According to HSE, P on Si's site in beta-Si3N4 (P63/m) (charge 0, spin 1/2, about C1 symmetry, nucleus: N with 1 P at 1.68 Å and 2 Si at 1.74 to 1.76 Å, 1.68 Å from the atom with the most spin) (remark: this charge is never the stable one) has a smallest-magnitude principal value of the ¹⁴N hyperfine tensor of 50.0 MHz, an intermediate-magnitude principal value of the ¹⁴N hyperfine tensor of 50.4 MHz, a ¹⁴N hyperfine A-tensor eigenvalue with the largest absolute value of 56.9 MHz and a core-polarization correction to the ¹⁴N Fermi-contact hyperfine coupling of -0.94 MHz. At the HSE level, the B–B complex (B_Ga–B_Ga) in GaN (gallium(III) nitride) (charge +1, spin 1/2, about C1 symmetry, nucleus: N with 1 B at 1.64 Å and 3 Ga at 1.99 to 2.01 Å, 2.49 Å from the atom with the most spin) shows a smallest-magnitude principal value of the ¹⁴N hyperfine tensor of 12.7 MHz, an intermediate-magnitude principal value of the ¹⁴N hyperfine tensor of 12.8 MHz, a ¹⁴N hyperfine A-tensor eigenvalue with the largest absolute value of 25.3 MHz and a core-polarization correction to the ¹⁴N Fermi-contact hyperfine coupling of -3.96 MHz. According to HSE, Zn incorporated on the Si sublattice (Zn_Si) in sinoite (disilicon dinitride oxide) (charge -1, spin 1/2, about C1 symmetry, nucleus: N with 2 Si at 1.65 to 1.67 Å and 1 Zn at 1.93 Å, 3.02 Å from the atom with the most spin) has a smallest-magnitude principal value of the ¹⁴N hyperfine tensor of 9.18 MHz, an intermediate-magnitude principal value of the ¹⁴N hyperfine tensor of 9.27 MHz, a ¹⁴N hyperfine A-tensor eigenvalue with the largest absolute value of 17.9 MHz and a core-polarization correction to the ¹⁴N Fermi-contact hyperfine coupling of -2.63 MHz. At the HSE level, the O–vacancy complex (O_N–V_N) in AlN (aluminium nitride) (charge +1, spin 1/2, about Cs symmetry, nucleus: N with 4 Al at 1.88 to 1.90 Å, 3.56 Å from the atom with the most spin, mean of 2 alike) shows a smallest-magnitude principal value of the ¹⁴N hyperfine tensor of 10.2 MHz, an intermediate-magnitude principal value of the ¹⁴N hyperfine tensor of 10.2 MHz, a ¹⁴N hyperfine A-tensor eigenvalue with the largest absolute value of 14.2 MHz and a core-polarization correction to the ¹⁴N Fermi-contact hyperfine coupling of -1.01 MHz.